[PBEsol+SOC] Na2UBr6 in Fm-3m: net magnetic moment μ = 0.18 μB/atom
[MACE-MPA-0 (machine-learned potential)] Nb3Pt4 in I4/mmm, no. 139: formation enthalpy = -0.56 eV per atom